DFT results

| Formula | Space group | System | Theory | Remark | Result |
|---|---|---|---|---|---|
| rubidium potassium selenide RbKSe$_{5}$ | Cm, No. 8 | - | r2SCAN | - | direction-averaged hole mass m$_{h}$ (harmonic mean) 0.504 m_e |
| CsRbIn2O2 | Cm | (010) surface, 3.6 Å film | PBEsol | doubtful: the cells may differ in a second way, such as a distortion that only some of them made, so their differences needn't come from the stated change | ionization potential 3.14 eV |
| half-Heusler LuPtSb | - | arsenic atom occupying an antimony lattice site (As$_{Sb}$), substituted fraction x = 1/8 | HSE06 | - | calculated ε(lowest unoccupied) − ε(highest occupied) 0.100 eV |
| AgCuZn2 | I-4m2 | - | r2SCAN | - | a 3.706 Å; unit cell dimension c 8.191 Å |
| magnesium phosphide MgP$_{2}$ | Cmce, No. 64 | antimony atom occupying a phosphorus lattice site (Sb$_{P}$) (3-fold site), substituted fraction x = 1/48 | HSE06 | - | calculated largest spacing between adjacent energy levels near the Fermi level 1.254 eV; calculated ε(lowest unoccupied) − ε(highest occupied) 1.254 eV |
| Rh2Pt5 | C2/m | - | vdW-DF3-opt2 | - | DOS within ~0.2 eV of E$_{F}$ 1.869 states/eV per atom |
| Hf$_{8}$C$_{3}$N$_{3}$S$_{2}$ | P-3m1, No. 164 | - | HSE06 | - | DOS within ~0.4 eV of E$_{F}$ 0.243 states/eV per atom |
| In2Ga4Te3S3 | Cm | sheet, 1 layer | r2SCAN+D3(BJ) | - | enthalpy of formation -0.49 eV/atom |
| SrGeF | - | (11-20)-oriented slab, about 8 Å thick, orientation given in the ordered crystal's axes, with silicon in place of the outermost germanium | PBEsol | - | ionization potential 3.21 eV |
| Au-In-Bi compound Au$_{6}$InBi$_{5}$ | R32, No. 155 | - | HSEsol | - | DOS within ~0.4 eV of E$_{F}$ 0.345 states/eV per atom |
| Mg-Y-Pt compound MgYPt$_{6}$ | P4/mmm, No. 123 | neutral platinum-on-magnesium antisite defect (Pt$_{Mg}$), vs. pure elements, 32 atoms/cell | PBEsol | - | formation enthalpy 2.67 eV |
| barium zinc phosphide BaZnP | - | (010)-oriented slab, about 12 Å thick, orientation given in the ordered crystal's axes, with mercury in place of the outermost zinc | PBEsol | - | ionization potential 3.45 eV |
| HgZn$_{2}$Se$_{2}$Te | P3m1, No. 156 | iron atom occupying a zinc lattice site (Fe$_{Zn}$) (next to 4 Se), substituted fraction x = 1/8 | r2SCAN0 | doubtful | calculated largest spacing between adjacent energy levels near the Fermi level 1.753 eV |
| calcium silver sulfide CaAg$_{2}$S$_{2}$ | P-3m1, No. 164 | (11-20) face, slab thickness = 10.3 Å | r2SCAN+SOC | - | electron affinity χ 3.57 eV |
| Ba-Ag-In compound Ba$_{4}$AgIn | P4/mmm, No. 123 | (101) face, slab thickness = 7.9 Å | HISS | doubtful: it includes the strain energy of another functional's geometry | γ$_{surf}$ 0.36 J m⁻² |
| W-Ru compound WRu$_{3}$ | I4/mmm, No. 139 | (100) face, slab thickness = 5.7 Å | r2SCAN | - | DOS within ~0.2 eV of E$_{F}$ 1.107 states/eV per atom |
| MgSn5 | P-62m | neutral Sn vacancy (next to 2 Mg and 10 Sn), 36-atom cell | PBEsol | doubtful | DOS within ~0.4 eV of E$_{F}$ 0.515 states/eV per atom |
| InAlPSb(11-20) slab | R3m, No. 160 | slab thickness = 6.3 Å | PBEsol | - | electron affinity χ 4.77 eV |
| CsRbMgFeH$_{6}$ | P3m1, No. 156 | - | AM05 | - | enthalpy of formation -0.31 eV/atom |
| copper hafnium bromide Cu$_{2}$HfBr$_{6}$ | R-3, No. 148 | neutral hafnium vacancy (V$_{Hf}$), 36-atom host supercell | rev-vdW-DF2 | - | net spin magnetic moment per cell 4 μ_B; maximum site-projected spin moment 0.308 μ_B |
| PdS | P-3m1 | under +2% of biaxial strain in the (0001) plane | TPSS | - | DOS within ~0.4 eV of E$_{F}$ 0.570 states/eV per atom |
| Zr-Ni-Sn compound ZrNi$_{2}$Sn | P6$_{3}$/mmc, No. 194 | (10-10) face, slab thickness = 11.0 Å | LDA | doubtful: it includes the strain energy of another functional's geometry | γ$_{surf}$ 2.38 J m⁻² |
| Hf$_{6}$VCN$_{6}$ | I4/mmm, No. 139 | tungsten atom occupying a hafnium lattice site (W$_{Hf}$) (site 3 of 3), with 16.7% tungsten | HSE06 | - | DOS within ~0.4 eV of E$_{F}$ 0.295 states/eV per atom |
| Nb$_{2}$C (diniobium carbide) | Pbcn, No. 60 | tantalum atom occupying a niobium lattice site (Ta$_{Nb}$), substituted fraction x = 1/16 | mBEEF | - | DOS within ~0.4 eV of E$_{F}$ 0.493 states/eV per atom |